formula & system & functional & remark & result \\
\hline
α-cristobalite SiO2(101) with 4.9 single silanols per nm² & reaction O-SiHCl2* + NH3 → O-SiHCl(NH2)* + HCl (co-reactant's ligand exchange; following O-H* + SiHCl3 → O-SiHCl2* + HCl; the grafted Si is bonded to one O of the surface), 1.63 nm² cell & ωB97M-V//r²SCAN+rVV10 with a CCSD(T) cluster correction & r2SCAN+rVV10 missed its lab check on barriers & E_a,fwd, largest local-minimum-to-saddle rise 0.64 eV; energy of the transition state above the separated reactants 0.02 eV \\
Ge(100)-2×1 with the dangling bond of every dimer atom saturated by one H & etch step (*Ge)2(*GeH)Ge(OH) + H2O(g) + H2O(g) → (*Ge)(*GeH)Ge(OH)2 + *GeH + H2O(g) (H2O breaking the Ge-Ge back bond, with a second H2O as the proton's relay), supercell cross-section 1.28 nm² & rev-vdW-DF2//r²SCAN+rVV10 & r2SCAN+rVV10 missed its lab check on barriers & activation energy E_a with respect to the adsorbed reactant state 1.80 eV; ΔE_TS vs. isolated reactants 0.88 eV; reverse barrier from the adsorbed products 0.87 eV \\
β-Si₃N₄(0001) surface with 6.0 Cl atoms and 6.0 NH groups per nm² & etch step (*N)2(*NH)SiCl + HF(g) + HF(g) → (*N)(*NH)SiClF + *NH + HF(g) (HF breaking the Si-N back bond (to *N), with a second HF as the proton's relay), supercell cross-section 1.50 nm² & HSE06-D3(BJ)//r²SCAN+rVV10 with a ωB97M-V cluster correction & r2SCAN+rVV10 missed its lab check on barriers; a higher saddle may lie on the way; the saddle covers only a later part of the step & activation energy E_a with respect to the adsorbed reactant state 2.16 eV; ΔE_TS vs. isolated reactants 1.64 eV \\
otherwise H-terminated Si(110) & reaction SiH3CH3(g) → SiH3* + CH3* (dissociative adsorption) at two top atoms that face each other across a trough (bare Si and bare Si), periodic surface cell, 1.25 nm² & RPBE//r²SCAN+rVV10 & r2SCAN+rVV10 missed its lab check on barriers & energy barrier measured from the adsorbed state 0.85 eV; energy of the transition state above the separated reactants 0.96 eV; ΔE‡_rev 2.47 eV; overall activation energy, largest rise from any state to a later one 0.96 eV \\